Calculated properties

- rhombohedral Li2CaMgCl6 [No. 146], Mg-site Sb, 1 in 4: PBEsol+SOC total magnetization of the cell 0.949 μB, largest single-site spin moment (m_max) 0.341 μB, maximum absolute local orbital moment 0.010 μB